First-principles data

Free holes in double perovskite Ba₂DySbO₆ was studied in HSE06 hybrid DFT, where its maximum PF/τ at 300 K equals 34 ×10¹⁰ W/(m K² s), its maximum PF/τ at 600 K equals 59 ×10¹⁰ W/(m K² s) and its maximum PF/τ at 900 K equals 70 ×10¹⁰ W/(m K² s). Free holes in CdZnSi₂As₄ (space group I4̄) was studied in HSE06+SOC, where its maximum PF/τ at 300 K equals 9.7 ×10¹⁰ W/(m K² s), its maximum PF/τ at 600 K equals 35 ×10¹⁰ W/(m K² s) and its maximum PF/τ at 900 K equals 63 ×10¹⁰ W/(m K² s). Within HSE06+SOC, free holes in SrPtSi (space group P2₁3) is found to have a maximum PF/τ at 300 K of 0.93 ×10¹⁰ W/(m K² s), a maximum PF/τ at 600 K of 3.5 ×10¹⁰ W/(m K² s) and a maximum PF/τ at 900 K of 7.3 ×10¹⁰ W/(m K² s). Free holes in GaSiO₃ (space group P3̄1m) was studied in r2SCAN+SOC, where its maximum PF/τ at 300 K with a Seebeck coefficient of at least 100 μV/K in magnitude equals 5.2 ×10¹⁰ W/(m K² s) and its maximum PF/τ at 600 K with a Seebeck coefficient of at least 100 μV/K in magnitude equals 23 ×10¹⁰ W/(m K² s).